Computed values

crystal & symmetry & system & functional & remark & result \\
\hline
Ir(CH$_{2}$CHCH$_{2}$)$_{3}$* dissociation to Ir(CH$_{2}$CHCH$_{2}$)$_{2}$(CH$_{2}$CHCH)* + H* on O/Ir(211) with 7.7 O atoms/nm² & - & A = 1.82 nm² & rev-vdW-DF2 & this method missed its lab check on clean surfaces' barriers; it binds differently on the clean surface & difference in gas-referenced transition-state energy between the covered and clean surfaces (covered − clean) 3.87 eV \\
diamond-cubic germanium & - & complex formed by a substitutional phosphorus atom and a substitutional carbon atom (P$_{\mathrm{Ge}}$–C$_{\mathrm{Ge}}$), total magnetic moment 0 μB for q = +1 and 1 μB for q = 0 & HISS & the pair isn't bound at some charges & ΔQ (+1/0) 6.76 amu^½ Å; maximum atomic displacement between charge states +1 and 0 0.75 Å \\
polar orthorhombic (Pca21) Hf0.5Zr0.5O2 with Si on 3.12% of the cation sites and uncompensated vacancies on 3.12% of the O sites & - & stress-free, one quasi-random Zr16Hf15SiO62 cell, uniform polarization reversal through the tetragonal structure & HSE06 on r2SCAN+rVV10 geometries & - & computed E$_{gap}$ (at the transition state) 2.60 eV \\
TaP & I41md & free-standing 0.57 nm thick (001) film, 4 atomic layers, unlike faces with the top one Ta-terminated, with 9 Cl atoms/nm² adsorbed in an ordered layer on the top face & PBEsol on rescaled r2SCAN geometries & - & density of states at the Fermi energy per conductor atom 0.606 states/(eV atom) \\